crystal	symmetry	system	theory	remark	result
AlPtCa (010) surface	Pbcm, #57	thickness t = 11.3 Å	MACE-MPA-0 (machine-learned potential)	-	γ_surf 1.19 J/m²
SnCdAg₂S₄	Pmn2₁, #31	-	r2SCANh	-	calculated largest energy gap near the Fermi level 1.405 eV; calculated energy of the lowest unoccupied state relative to the highest occupied state 1.405 eV
MoVF₆	R-3, #148	neutral molybdenum-on-vanadium antisite defect, 32-atom simulation cell	r²SCAN	doubtful: two programs disagree under PBEsol	net spin magnetic moment per cell 21 Bohr magnetons
Mn2Fe3Pd	C2/m	(010) surface, 3.5 Å film	GGA-PBEsol	-	⟨dNN⟩ 2.450 angstrom; slab thickness between the outermost nuclei 2.074 angstrom; min. internuclear distance 2.382 angstrom
NiPtRuIrSi₄	Ima2, #46	-	GGA-PBEsol	-	N(E) within ~0.4 eV of EF 0.363 states/eV per atom; enthalpy of mixing ΔH_mix from the Amm2 end members Ir₂PtNiSi₄ and Ru₂PtNiSi₄ -8.959 meV per atom
Sr2OsH6	Fm-3m	(110) surface, 8.0 Å film	TASK	-	calculated electronic band gap 3.06 eV
Al4N3P	Pm	Si substituting for N (site 2 of 3), 1 in 12	r²SCAN	-	a-axis length 5.465 angstrom; lattice parameter b 3.339 angstrom; length of lattice vector c 5.723 angstrom; mean dopant–neighbour distance over the 4 closest atoms 2.312 angstrom; volumetric strain based on volume per atom 4.890 %
CaCdV2O7	C2	-	r2SCAN+D3(BJ)	-	highest Γ-point phonon frequency of the simulation cell 935.8 cm-1; enthalpy of mixing ΔH_mix from the C2/m end members Ca₂V₂O₇ and Cd₂V₂O₇ 2.097 meV per atom
In₃AuSr₂	Cm, #8	substitutional cadmium impurity at the indium site (site 3 of 3), 1 out of 12	optB88-vdW	doubtful: it includes the strain energy of another functional's geometry	substitutional energy 0.15 eV
In₂AsSb	P4/nmm, #129	-	DFT-LDA	-	N(E) within ~0.4 eV of EF 0.389 states/eV per atom
Mn₂GeI₆	-	atomically thin sheet	HSEsol	-	E_vac − E_CBM 2.89 eV
BiSn₄La₃	I4/mcm, #140	substitutional lead impurity at the tin site, 1 out of 16	r²SCAN	-	substitutional energy 0.14 eV